DFT results

Calculations on Mg2S5Zn3 (Imm2) ([010] axis strained uniaxially by -0.5%) with hybrid DFT (HSE06) yield a calculated band gap of 3.69 eV.
Calculations on Au3La4Li (Pmm2) (fixed La4Au3Zn cell) with DFT (r2SCAN) yield a calculated band gap of 0.00 eV.
Calculations on AlCTi2 MAX phase (+3% (10-10) biaxial strain) with hybrid DFT (HSE06) yield a calculated band gap of 0.00 eV. When unstrained AlCTi2 (MAX phase, P63/mmc) is measured, the band gap is 0 eV (a metal, no gap).
With hybrid DFT (HSE06), we obtain for BrCl4Cs2ITi (I4mm) a calculated band gap of 2.43 eV.
With DFT (r2SCAN), we obtain for Al3CuLiNiY3 (P-62c) (+0.8% (0001) biaxial strain) a calculated band gap of 0.00 eV.
With hybrid DFT (HSE06), we obtain for Pd10S7Se (P1) ([010] axis strained uniaxially by -1%) a calculated band gap of 0.00 eV.
Calculations on Ti3W (Immm) with DFT (PBEsol) yield a calculated band gap of 0.00 eV.
Calculations on BaIO6Y (P312) with LC-ωPBE yield a calculated band gap of 9.53 eV.
With hybrid DFT (HSE06), we obtain for Mg2Pb3S5 (I4/mmm) (fixed Pb3Cd2S5 cell) a calculated band gap of 1.29 eV.
Calculations on CNaO5Pu (P63/mmc) with hybrid DFT (HSE06) yield a calculated band gap of 4.39 eV.
With PBE0@PBE, we obtain for Rb2SiF6 (Fm-3m) a calculated band gap of 10.37 eV.
Calculations on BaPb4S5 (Immm) with DFT (r2SCAN) yield a calculated band gap of 1.39 eV.
Calculations on CrPd5Te (P4/mmm) (at 4 gigapascals) with PBEsol+DMFT yield a calculated band gap of 0.00 eV.
With evGW0@r2SCAN, we obtain for Br2HK (I4/mcm) (+3% [001]/[100] shear strain) a calculated band gap of 7.27 eV.
Calculations on Ga2GeHf6 (P4/mmm) with DFT (r2SCAN) yield a calculated band gap of 0.00 eV.
With DFT (PBEsol), we obtain for B3Ga4P7 (R3) a calculated band gap of 1.16 eV.